{"formula": "CaZnP", "sg": "C2/m", "case": "(110) surface, 11.2 Å film", "xc": "DFT-PBEsol", "E_vac − E_F [eV]": 3.8}
{"formula": "Ru₂Ge₃", "sg": "P-4c2, No. 116", "case": "Mo(Ge) (5-fold site), Mo doping level: 4.17%", "xc": "DFT-r2SCAN", "net magnetic moment of the simulation cell (spin only) [μ_B]": 2, "largest atomic spin magnetic moment [μ_B]": 1.103}
{"formula": "In₃Rh₂Ir(010) surface", "sg": "Cmmm, No. 65", "case": "13.1 Å thick", "xc": "DFT-HSE06", "DOS within ~0.2 eV of E_F [states/eV per atom]": 0.385}
{"formula": "TiSc₄O₄Se₄(100) surface", "sg": "C2/m, No. 12", "case": "13.1 Å thick", "xc": "DFT-PBEsol", "DOS within ~0.2 eV of E_F [states/eV per atom]": 0.123}
{"formula": "IrPd3In4", "sg": "P4/mmm", "case": "neutral In vacancy (next to 6 In and 8 Pd), 32-atom cell, from the pure elements", "xc": "DFT-r2SCAN", "formation energy E_f [eV]": 1.4}
{"formula": "PtSnO₄(110) surface", "sg": "I4₁md, No. 109", "case": "11.6 Å thick", "xc": "DFT-PBEsol", "theoretical energy band gap [eV]": 0.2}
{"formula": "PtY₂Te", "case": "thin film exposing the (11-20) face, roughly 12 angstroms thick, using the ordered phase's crystallographic axes", "xc": "vdW-DF-C09", "remark": "doubtful", "E_vac − E_F [eV]": 3.1}
{"formula": "LiH₂AsOF₆", "sg": "Imma, No. 74", "case": "Mg(Li), 1/4 substitution", "xc": "DFT-HSE06", "theoretical widest band gap in the vicinity of the Fermi level [eV]": 4.010, "theoretical HOMO-LUMO energy gap ΔE_HL [eV]": 1.744, "net magnetic moment of the simulation cell (spin only) [μ_B]": 1, "largest atomic spin magnetic moment [μ_B]": 0.255}